With PBEsol on HSE06 geometries, we obtain for a Sb–vacancy defect pair (Sb_Ge–Vac_Ge) in argutite (GeO2) (charge -2, spin 1/2, about C1 symmetry, nucleus: Sb with 6 O at 1.86 to 2.04 Å, part of the defect, 4.44 Å from the atom with the most spin) (remark: the isotropic part lacks core polarization; in a test radical the isotropic part was over 25% off the all-electron value) an isotropic ¹²¹Sb hyperfine coupling a of -11.1 MHz and an axial ¹²¹Sb hyperfine coupling b (A∥ = a + 2b) of 0.19 MHz.
With PBEsol on HSE06 geometries, we obtain for a La–N defect pair (La_Zr–N_O) in HfZrO4 [Pc, monoclinic] (polar orthorhombic phase, Hf and Zr in alternate (001) planes, charge +1, spin 1/2, on the O site with 2 Hf and 2 Zr at a mean 2.19 Å, about C1 symmetry, nucleus: O with 2 Zr at 2.01 to 2.24 Å and 1 Hf at 2.10 Å, 2.63 Å from the atom with the most spin) an isotropic ¹⁷O hyperfine coupling a of -4.94 MHz, an axial ¹⁷O hyperfine coupling b (A∥ = a + 2b) of -5.42 MHz, a quadrupole coupling eQVzz/h of ¹⁷O of 1.34 MHz and a net spin on the atom (in its Voronoi cell) of 0.035 electrons.
With r2SCAN meta-GGA, we obtain for Fe diffusing by the vacancy mechanism in hexagonal Os [P63/mmc, hexagonal] (substitutional on the Os site, paired with V_Os) a Bader charge of Fe (at the transition state) of 0.53 e, a magnetic moment of Fe (at the transition state) of 2.45 μB, a relaxation volume (at the transition state) of -3.5 Å³ and a shortest Fe-Os distance (at the transition state) of 2.41 Å.
Calculations on F⁻-induced Si–N bond scission in Si(OH)3-NHSiH3 (a cluster representing silicon nitride) in water (2 extra explicit H2O, [etchant] = 1 M, associative pathway) with ωB97M-V/SMD//B3LYP-D4 (remark: this method missed its lab check) yield an electronic energy of the third intermediate relative to the separated reactants (adduct) of -31.4 kJ/mol, an electronic energy of the fourth transition state relative to the separated reactants (Si-N breaks) of -28.3 kJ/mol and an electronic energy of the product complex relative to the separated reactants of -70.5 kJ/mol.
With HSE06-D3(BJ)//r²SCAN+rVV10 with a ωB97M-V cluster correction, we obtain for the reaction Al-O-H* + Sn(NMe2)4 → Al-O-Sn(NMe2)3* + HNMe2 (next cycle's ligand exchange; following O-H* + AlMe3 → O-AlMe2* + CH4 and then O-AlMe2* + H2O → O-AlMe(OH)* + CH4 and then O-AlMe(OH)* + H2O → O-Al(OH)2* + CH4; the grafted Al is bonded to one O and one OH of the surface) on (101) face of α-cristobalite (SiO2) bearing 4.9 single silanols (≡Si–OH) per square nanometre (1.63 nm² supercell) (remark: not checked against measurements; the starting surface has a lower form) a reaction energy (from the separated reactants to the separated products) of -1.26 eV, a reaction energy (from the separated reactants to the adsorbed products, before desorption) of -1.99 eV and a desorption energy of the gaseous product of 0.73 eV.
With rev-vdW-DF2, we obtain for the band of the skeletal bend at Si bonded to C, two Cl and two O (one mode per cell) at the reacting site after the step O-H* + Si(nPr)Cl3 → O-Si(nPr)Cl2* + HCl on (-111) facet of monoclinic HfO2 hydroxylated to 2.3 terminal and 2.3 bridging OH sites per nm² (cell area 1.3 nm²) (remark: not checked against measurements; the product may have lower forms) an infrared intensity (per cell, field normal to the surface) of 0.1 km/mol.
With RPBE, we obtain for hcp Ru (11-23)[1-100] symmetric tilt grain boundary containing Ge (1 solute atom per 0.83 nm²) (remark: only its sign in r2SCAN was checked against measurements) a Rice-Wang change in the work of separation per solute atom (negative if embrittling) (solute at its most stable site on either fracture surface) of -1.30 eV.
With r2SCAN meta-GGA, we obtain for an In atom (bonded to 5 O; 3.13 Å from the defect) at an O vacancy (charge +2; the missing O was bonded to 3 Ga; nearest metals Ga at 1.8 Å, Ga at 2.1 Å, Ga at 2.8 Å, In at 3.1 Å and Ga at 3.5 Å) in indium gallium oxide (amorphous, 1 In per 2 Ga) (remark: not checked against measurements; a learned potential made the glass; without the cell's charged background, about 0.2 eV higher per unit of positive charge; with the core hole its sign may differ) an initial-state In 1s binding-energy shift (relative to its element's mean in the defect-free film) of 0.30 eV and an initial-state In 1s binding-energy shift (relative to the same atom without the defect) of 0.06 eV.